Computed values

low-cristobalite SiO2(101) carrying 4.9 single (Q³) SiOH groups per 100 Å², reaction O-SnMe3* + H2O → O-SnMe2(OH)* + CH4 (co-reactant's ligand exchange; following O-H* + SnMe4 → O-SnMe3* + CH4; the grafted Sn is bonded to one O of the surface), computational cell spanning 1.63 nm^2 / transition-state theory on rev-vdW-DF2//r²SCAN+rVV10 (remark: r2SCAN+rVV10 missed its lab check on barriers) / log10 of the number of barrier crossings per second per free site from the gas at 1 Torr and 100 °C: -8.3 / log10 of the number of barrier crossings per second per free site from the gas at 1 Torr and 200 °C: -6.1 / log10 of the number of barrier crossings per second per free site from the gas at 1 Torr and 300 °C: -4.7 / log10 of the number of barrier crossings per second per free site from the gas at 1 Torr and 400 °C: -3.6 / common logarithm of the rate coefficient in s⁻¹ for reaction from the adsorbed state at T = 100 °C: -5.6 / common logarithm of the rate coefficient in s⁻¹ for reaction from the adsorbed state at T = 200 °C: -1.6
β-Si3N4(0001) with 6.0 NH2 and 6.0 NH per nm², reaction N-SiH2(SiH3)* + NH3 → N-SiH2(NH2)* + SiH4 (co-reactant's ligand exchange; following N-H* + Si3H8 → N-SiH2(SiH3)* + SiH4; the grafted Si is bonded to one NH of the surface), 1.50 nm² cell / transition-state theory on HSE06-D3(BJ)//r²SCAN+rVV10 with a ωB97M-V cluster correction (remark: r2SCAN+rVV10 missed its lab check on barriers) / log10 of the number of barrier crossings per second per free site from the gas at 1 Torr and 100 °C: -11.2 / log10 of the number of barrier crossings per second per free site from the gas at 1 Torr and 200 °C: -8.7 / log10 of the number of barrier crossings per second per free site from the gas at 1 Torr and 300 °C: -7.0 / log10 of the number of barrier crossings per second per free site from the gas at 1 Torr and 400 °C: -5.8 / common logarithm of the rate coefficient in s⁻¹ for reaction from the adsorbed state at T = 100 °C: -4.5 / common logarithm of the rate coefficient in s⁻¹ for reaction from the adsorbed state at T = 200 °C: -1.1
adsorbate-free InSb(110), reaction AsH3(g) → AsH2* + H* (dissociative adsorption; AsH2 goes to the In atom and H to the Sb atom) at two bonded surface atoms (bare In and bare Sb), 1.80 nm² simulation cell / transition-state theory on r²SCAN+rVV10 (remark: this method missed its lab check on barriers) / log10 of the number of barrier crossings per second per free site from the gas at 1 Torr, 300 °C: -2.9 / log10 of the number of barrier crossings per second per free site from the gas at 1 Torr, 400 °C: -2.0 / log10 of the number of barrier crossings per second per free site from the gas at 1 Torr, 500 °C: -1.3 / log10 of the rate coefficient in s⁻¹ for crossing the barrier out of the adsorbed state at 300 °C: 2.3 / log10 of the rate coefficient in s⁻¹ for crossing the barrier out of the adsorbed state at 400 °C: 3.8 / log10 of the rate coefficient in s⁻¹ for crossing the barrier out of the adsorbed state at 500 °C: 4.9
Si(110) surface with each topmost Si atom bonded to one H atom, etch step (*Si)(*SiH)Si(OH)2 + H2O(g) → (*SiH)Si(OH)3 + *SiH (H2O breaking the Si-Si back bond; once the site has reacted with 1 H2O), lateral cell size: 1.25 nm² / transition-state theory on RPBE//r²SCAN+rVV10 (remark: r2SCAN+rVV10 missed its lab check on barriers; this method's largest rise lies between other states) / decadic logarithm of the barrier-crossing frequency per vacant site in s⁻¹ from the gas at 1 Torr and 25 °C: -15.0 / decadic logarithm of the barrier-crossing frequency per vacant site in s⁻¹ from the gas at 1 Torr and 250 °C: -7.3 / decadic logarithm of the barrier-crossing frequency per vacant site in s⁻¹ from the gas at 1 Torr and 600 °C: -3.1 / common logarithm of the rate coefficient in s⁻¹ for crossing the barrier from the adsorbed state at 25 °C: -7.0
clean RuO2(110), etch step CH3F(g) → CH3 (on 1 Ru) + F (on 1 Ru) (CH3F breaking its C-F bond), in-plane supercell area: 1.18 nm2 / transition-state theory on rev-vdW-DF2//r²SCAN+rVV10 (remark: not checked against measurements; its electronic state is in doubt; r2SCAN+rVV10's magnetism here may be an artefact) / common logarithm of the reaction frequency per free site in s⁻¹ at 250 °C, gas supplied at 1 Torr: -3.3 / common logarithm of the reaction frequency per free site in s⁻¹ at 600 °C, gas supplied at 1 Torr: -0.6 / log10 of the unimolecular rate constant in s⁻¹ at 25 °C, adsorbed state to transition state: -8.5 / log10 of the unimolecular rate constant in s⁻¹ at 250 °C, adsorbed state to transition state: 0.9 / log10 of the unimolecular rate constant in s⁻¹ at 600 °C, adsorbed state to transition state: 6.0
fluorinated monoclinic HfO2(-111), with 18.3 F per nm², ligand transfer F* + AlCl2(CH3) → Cl* + AlFCl(CH3), which hands Cl to a top Hf atom (originally bonded to 5 F and 3 O), 1.31 nm² cell / transition-state theory on ωB97M-V//r²SCAN+rVV10 (remark: r2SCAN+rVV10 missed its lab check on barriers; a higher saddle may lie on the way; a lower path may exist; other bonds change too; the barrier may be largely the molecule's release from another site; the products lie above the transition state; the starting site has a lower form; the surface is metastable, as it has a lower form) / common logarithm of the reaction frequency per free site in s⁻¹ at 350 °C, gas supplied at 1 Torr: -1.6 / log10 of the unimolecular rate constant in s⁻¹ at 150 °C, adsorbed state to transition state: -5.3 / log10 of the unimolecular rate constant in s⁻¹ at 250 °C, adsorbed state to transition state: -1.9 / log10 of the unimolecular rate constant in s⁻¹ at 350 °C, adsorbed state to transition state: 0.4
bare anatase TiO2(101), ligand transfer O* + MoF6 → O-MoF5* + F*, which hands F to a top Ti atom (originally bonded to 5 O), 1.55 nm² cell / transition-state theory on HSE06-D3(BJ)//r²SCAN+rVV10 (remark: not checked against measurements; a barrierless path may exist; a lower path may exist) / common logarithm of the reaction frequency per free site in s⁻¹ at 250 °C, gas supplied at 1 Torr: 4.1 / common logarithm of the reaction frequency per free site in s⁻¹ at 350 °C, gas supplied at 1 Torr: 3.7 / log10 of the unimolecular rate constant in s⁻¹ at 150 °C, adsorbed state to transition state: 9.3 / log10 of the unimolecular rate constant in s⁻¹ at 250 °C, adsorbed state to transition state: 9.9 / log10 of the unimolecular rate constant in s⁻¹ at 350 °C, adsorbed state to transition state: 10.2
clean Si0.5Ge0.5(100)-p(2×2) with buckled dimers, etch step CHF3(g) → CHF2 (on 1 Ge) + F (on 1 Si) (CHF3 breaking its C-F bond), lateral cell size: 1.22 nm² / transition-state theory on HSE06-D3(BJ)//r²SCAN+rVV10 (remark: not checked against measurements; one random arrangement of the alloy) / decadic logarithm of the barrier-crossing frequency per vacant site in s⁻¹ from the gas at 1 Torr and 25 °C: -8.4 / decadic logarithm of the barrier-crossing frequency per vacant site in s⁻¹ from the gas at 1 Torr and 250 °C: -4.0 / decadic logarithm of the barrier-crossing frequency per vacant site in s⁻¹ from the gas at 1 Torr and 600 °C: -1.4 / common logarithm of the rate coefficient in s⁻¹ for crossing the barrier from the adsorbed state at 25 °C: -1.4 / common logarithm of the rate coefficient in s⁻¹ for crossing the barrier from the adsorbed state at 250 °C: 4.2
Cl-covered Ge(001)-2×1, reaction P(SiH3)3(g) + Cl* → P(SiH3)2* + SiH3Cl(g) (exchange with a surface group; the two bonds swap partners) at a surface Ge atom, 2.56 nm² cell / transition-state theory on HSE06-D3(BJ)//r²SCAN+rVV10 (remark: not checked against measurements) / log10 of the number of barrier crossings per second per free site from the gas at 1 Torr, 300 °C: -2.1 / log10 of the number of barrier crossings per second per free site from the gas at 1 Torr, 400 °C: -2.0 / log10 of the number of barrier crossings per second per free site from the gas at 1 Torr, 500 °C: -1.9 / log10 of the rate coefficient in s⁻¹ for crossing the barrier out of the adsorbed state at 300 °C: 6.4 / log10 of the rate coefficient in s⁻¹ for crossing the barrier out of the adsorbed state at 400 °C: 7.0 / log10 of the rate coefficient in s⁻¹ for crossing the barrier out of the adsorbed state at 500 °C: 7.5
clean monoclinic ZrO2(001) surface, etch step NF3(g) → F (on 2 Zr) + NF2 (near the surface, with no covalent bond to it) (NF3 breaking its N-F bond), in-plane supercell area: 1.07 nm2 / transition-state theory on rev-vdW-DF2//r²SCAN+rVV10 (remark: not checked against measurements; the surface is metastable, as it has a lower form) / common logarithm of the reaction frequency per free site in s⁻¹ at 250 °C, gas supplied at 1 Torr: 4.0 / common logarithm of the reaction frequency per free site in s⁻¹ at 600 °C, gas supplied at 1 Torr: 3.4 / log10 of the unimolecular rate constant in s⁻¹ at 25 °C, adsorbed state to transition state: 11.9
adsorbate-free InN(11-20), reaction GeH4(g) → GeH3* + H* (dissociative adsorption; GeH3 goes to the N atom and H to the In atom) at two bonded surface atoms (bare In and bare N), 1.40 nm² simulation cell / transition-state theory on r²SCAN+rVV10 (remark: this method missed its lab check on barriers) / log10 of the number of barrier crossings per second per free site from the gas at 1 Torr, 400 °C: 1.7 / log10 of the number of barrier crossings per second per free site from the gas at 1 Torr, 550 °C: 1.9 / log10 of the number of barrier crossings per second per free site from the gas at 1 Torr, 700 °C: 2.1 / log10 of the rate coefficient in s⁻¹ for crossing the barrier out of the adsorbed state at 400 °C: 7.9 / log10 of the rate coefficient in s⁻¹ for crossing the barrier out of the adsorbed state at 550 °C: 8.6 / log10 of the rate coefficient in s⁻¹ for crossing the barrier out of the adsorbed state at 700 °C: 9.1
amorphous Si2N2O with 1.7 NH2, 3.4 OH and 3.4 NH per nm², etch step (*N)(*O)2Si(NH2) + HCl(g) → (*N)(*O)2SiCl + NH3(g) (HCl replacing NH2), at the Si that starts bonded to O at 1.63, O at 1.64, N at 1.71 and N at 1.72 Å, whose 1.71 Å bond breaks, 1.18 nm² cell / transition-state theory on rev-vdW-DF2//r²SCAN+rVV10 (remark: r2SCAN+rVV10 missed its lab check on barriers; a higher saddle may lie on the way; its edge-sharing tetrahedra may be unusually reactive; one patch of a glass that a learned potential made; one site of one small amorphous model; the saddle covers only a later part of the step; the surface is metastable, as it has a lower form) / decadic logarithm of the barrier-crossing frequency per vacant site in s⁻¹ from the gas at 1 Torr and 25 °C: 2.3 / decadic logarithm of the barrier-crossing frequency per vacant site in s⁻¹ from the gas at 1 Torr and 250 °C: 2.1 / decadic logarithm of the barrier-crossing frequency per vacant site in s⁻¹ from the gas at 1 Torr and 600 °C: 2.1